Computed values

GGA-PBEsol gives LaKF$_{4}$ (lanthanum potassium fluoride) (No. 123) a bulk modulus B$_{0}$ of 58 GPa.

GFN1-xTB (tight binding) gives Nb$_{3}$Se$_{4}$ (niobium selenide) (No. 176) a bulk modulus B$_{0}$ of 43 GPa.